DFT results

At the DFT-r2SCAN level, hexagonal UIrGa (space group P$\bar{6}$2m) shows a states at the Fermi level per eV per atom of its element (U 6d) of 0.21, a states at the Fermi level per eV per atom of its element (U 5f) of 1.07, a states at the Fermi level per eV per atom of its element (Ir 5d) of 0.10, a states at the Fermi level per eV per atom of its element (Ga 4s) of 0.011 and a states at the Fermi level per eV per atom of its element (Ga 4p) of 0.12.